Calculated properties

formula & case & theory & remark & isotropic ⁶⁹Ga hyperfine coupling a [MHz] & axial ⁶⁹Ga hyperfine coupling b (A∥ = a + 2b) [MHz] \\
\hline
GaN & missing gallium atom (v$_\text{Ga}$), charge -1, spin 1, about Cs symmetry, nucleus: Ga with 4 N at 1.86 to 1.99 Å, 3.32 Å from the atom with the most spin, mean of 2 alike & hybrid DFT (HSE06) & the isotropic part lacks core polarization & -5.29 & -0.17 \\